{"formula": "intermediate in the aqueous cleavage of the Si-O bond of Si(CH3)(OH)2-OSiH3 (a cluster model of a low-k organosilicate) by HF2⁻", "case": "3 further explicit waters, etchant at 1 mol/L, associative path; at this point: adduct", "xc": "B3LYP-D4/C-PCM", "Si-O distance (bond to the leaving group) [Å]": 1.850, "Si-F distance (new bond) [Å]": 1.750, "angle between the new bond and the bond to the leaving group [degrees]": 174}
{"formula": "intermediate in the aqueous cleavage of the Si-O bond of Si(OH)2F-OSiH3 (a cluster model of SiO2) by HO2⁻ (keeping its O-O bond)", "case": "3 further explicit waters, etchant at 1 mol/L, associative path; at this point: adduct", "xc": "B3LYP-D4/C-PCM", "Si-O distance (bond to the leaving group) [Å]": 1.669}
{"formula": "second transition state in the aqueous cleavage of the Si-O bond of Si(OH)3-OSn(OH)3 (a cluster model of a silicate of Sn) by water (helped by H3PO4)", "case": "3 further explicit waters, etchant at 1 mol/L, associative path; at this point: H transfer", "xc": "B3LYP-D4/C-PCM", "Si-O distance (bond to the leaving group) [Å]": 1.668, "magnitude of the imaginary frequency [cm-1]": 600}
{"formula": "fourth intermediate in the aqueous cleavage of the Si-O bond of SiF2-O in the ring SiF2O(SiH2O)3 (a cluster model of SiO2) by HF", "case": "3 further explicit waters, etchant at 1 mol/L, associative path; at this point: adduct", "xc": "B3LYP-D4/C-PCM", "Si-O distance (bond to the leaving group) [Å]": 1.943}
{"formula": "gaseous Si(OEt)4", "case": "name: tetraethoxysilane (TEOS)", "xc": "ωB97X-D3(BJ)", "Si-O distance (center to ligand) [Å]": 1.630, "smallest O-Si-O angle [degrees]": 106, "largest O-Si-O angle [degrees]": 116}
{"formula": "second transition state in the aqueous cleavage of the Si-O bond of Si(CH(CH3)2)(OH)2-OSiH3 (a cluster model of a low-k film or a silane's monolayer) by HF", "case": "3 further explicit waters, etchant at 1 mol/L, associative path; at this point: H transfer", "xc": "B3LYP-D4/C-PCM", "Si-O distance (bond to the leaving group) [Å]": 1.885, "magnitude of the imaginary frequency [cm-1]": 552}
{"formula": "gaseous Si(O)MeCl⁺", "case": "doublet, cation of: chloro(methyl)oxosilicon", "xc": "ωB97X-D3(BJ)", "Si-O distance [Å]": 1.621, "Si-C distance [Å]": 1.812, "Si-Cl distance [Å]": 1.948, "C-Si-Cl angle [degrees]": 127, "C-Si-O angle [degrees]": 119, "Cl-Si-O angle [degrees]": 113}
{"formula": "the second intermediate in the aqueous cleavage of the Si-O bond of Si(OH)F2-OH by HF2⁻", "case": "3 further explicit waters, etchant at 1 mol/L, associative path; at this point: adduct", "xc": "B3LYP-D4/C-PCM", "Si-O distance (bond to the leaving group) [Å]": 1.803}
{"formula": "the third transition state in the aqueous cleavage of the Si-O bond of SiF-O at a corner of the cage Si4O6, whose other corners bear H (a cluster model of SiO2) by HF2⁻", "case": "3 further explicit waters, etchant at 1 mol/L, associative path; at this point: Si-O breaks and H transfer", "xc": "B3LYP-D4/C-PCM", "Si-O distance (bond to the leaving group) [Å]": 1.963, "magnitude of the imaginary frequency [cm-1]": 557}
{"formula": "the second transition state in the aqueous cleavage of the Si-O bond of Si(OH)3-OSO2OH (a cluster model of SiO2 in sulfuric acid) by acid hydrolysis with H3O⁺", "case": "3 further explicit waters, etchant at 1 mol/L, associative path; at this point: Si-O breaks and H transfer", "xc": "B3LYP-D4/C-PCM", "Si-O distance (bond to the leaving group) [Å]": 1.943, "magnitude of the imaginary frequency [cm-1]": 324}
{"formula": "second transition state in the aqueous cleavage of the Si-O bond of Si(CH(CH3)2)(OH)2-OSiH3 (a cluster model of a low-k film or a silane's monolayer) by water", "case": "3 further explicit waters, in pure water, associative path; at this point: Si-O breaks and H transfer", "xc": "B3LYP-D4/C-PCM", "Si-O distance (bond to the leaving group) [Å]": 1.886, "magnitude of the imaginary frequency [cm-1]": 187}
{"formula": "the third transition state in the aqueous cleavage of the Si-O bond of Si(OH)2F-OSi(OH)3 (a cluster model of SiO2) by water (helped by F⁻)", "case": "3 further explicit waters, etchant at 1 mol/L, associative path; at this point: Si-O breaks and H transfer", "xc": "B3LYP-D4/C-PCM", "Si-O distance (bond to the leaving group) [Å]": 2.290, "magnitude of the imaginary frequency [cm-1]": 124}
{"formula": "the first intermediate in the aqueous cleavage of the Si-O bond of Si(OH)3-OAs(OH)2 (a cluster model of arsenic-doped oxide) by HF with H3O⁺", "case": "3 further explicit waters, etchant at 1 mol/L, its parts already together, associative path; at this point: adduct", "xc": "B3LYP-D4/C-PCM", "Si-O distance (bond to the leaving group) [Å]": 1.660, "Si-F distance (new bond) [Å]": 1.700, "angle between the new bond and the bond to the leaving group [degrees]": 95}
{"formula": "aqueous Si(OSiH3)(OH)2-OSiH3", "case": "before any attack on the bond shown by the dash", "xc": "B3LYP-D4/C-PCM", "Si-O distance (bond to the leaving group) [Å]": 1.619}
{"formula": "the fourth transition state in the aqueous cleavage of the Si-O bond of SiF2-O in the ring SiF2O(SiH2O)4 (a cluster model of SiO2) by HF2⁻", "case": "3 further explicit waters, etchant at 1 mol/L, associative path; at this point: Si-O breaks", "xc": "B3LYP-D4/C-PCM", "Si-O distance (bond to the leaving group) [Å]": 3.022, "magnitude of the imaginary frequency [cm-1]": 44}
{"formula": "transition state 2 of the Si(OSiH3)2F-OSiH3 + H2PO4⁻ reaction in aqueous solution (Si–O scission, cluster model of SiO2)", "case": "3 further explicit waters, etchant at 1 mol/L, associative path; at this point: Si-O breaks and H transfer", "xc": "B3LYP-D4/C-PCM", "Si-O distance (bond to the leaving group) [Å]": 1.894, "magnitude of the imaginary frequency [cm-1]": 581}
{"formula": "third transition state in the aqueous cleavage of the Si-O bond of Si(OH)2F-OSi(OH)3 (a cluster model of SiO2) by HF with H3PO4", "case": "3 further explicit waters, etchant at 1 mol/L, its parts already together, associative path; at this point: Si-O breaks", "xc": "B3LYP-D4/C-PCM", "Si-O distance (bond to the leaving group) [Å]": 2.222, "magnitude of the imaginary frequency [cm-1]": 119}
{"formula": "intermediate 1 in the scission of the Si-O bond of SiO2 (cluster model Si(OH)2F-OSi(OH)3) by H2SO4 in an aqueous medium", "case": "3 further explicit waters, etchant at 1 mol/L, its parts already together, associative path; at this point: adduct", "xc": "B3LYP-D4/C-PCM", "Si-O distance (bond to the leaving group) [Å]": 1.654}
{"formula": "fourth transition state in the aqueous cleavage of the Si-O bond of Si(OSiH3)3-OH (a cluster model of SiO2) by water", "case": "3 further explicit waters, in pure water, associative path; at this point: Si-O breaks", "xc": "B3LYP-D4/C-PCM", "Si-O distance (bond to the leaving group) [Å]": 2.249, "magnitude of the imaginary frequency [cm-1]": 110}
{"formula": "intermediate in the aqueous cleavage of the Si-O bond of Si(CH3)2F-OSiH3 (a cluster model of a low-k organosilicate) by H3PO4", "case": "3 further explicit waters, etchant at 1 mol/L, associative path; at this point: adduct", "xc": "B3LYP-D4/C-PCM", "Si-O distance (bond to the leaving group) [Å]": 1.718}
{"formula": "the second intermediate in the aqueous cleavage of the Si-O bond of Si(OSiH3)2F-OSiH3 (a cluster model of SiO2) by F⁻ with NH4⁺", "case": "3 further explicit waters, etchant at 1 mol/L, its parts already together, associative path; at this point: adduct", "xc": "B3LYP-D4/C-PCM", "Si-O distance (bond to the leaving group) [Å]": 1.730}
{"formula": "first transition state in the aqueous cleavage of the Si-O bond of SiH(OH)2-OSiH3 (a cluster model of hydrogen silsesquioxane) by OH⁻", "case": "3 further explicit waters, etchant at 1 mol/L, associative path; at this point: Si-O forms", "xc": "B3LYP-D4/C-PCM", "Si-O distance (bond to the leaving group) [Å]": 1.678, "magnitude of the imaginary frequency [cm-1]": 130, "Si-O distance (forming bond) [Å]": 2.478, "angle between the forming bond and the bond to the leaving group [degrees]": 175}
{"formula": "second saddle point on the path by which F⁻ cleaves the Si–O bond of the SiO2 model compound Si(OH)3-OSi(OSiH3)3 in water", "case": "3 further explicit waters, etchant at 1 mol/L, associative path; at this point: Si-O breaks", "xc": "B3LYP-D4/C-PCM", "Si-O distance (bond to the leaving group) [Å]": 2.287, "magnitude of the imaginary frequency [cm-1]": 156}
{"formula": "fourth intermediate in the aqueous cleavage of the Si-O bond of Si(NH2)2(OH)-OSiH3 (a cluster model of silicon oxynitride) by acid hydrolysis with H3O⁺", "case": "3 further explicit waters, etchant at 1 mol/L, associative path; at this point: adduct", "xc": "B3LYP-D4/C-PCM", "Si-O distance (bond to the leaving group) [Å]": 1.711}